Simulation summary

Q: What does TPSS give for orthorhombic ordered Sn0.5Ge0.5Se (space group #26) (remark: doubtful: it includes the strain energy of another functional's geometry)?
A: The relative energy vs. P21/c ordering is -0.034 meV atom⁻¹.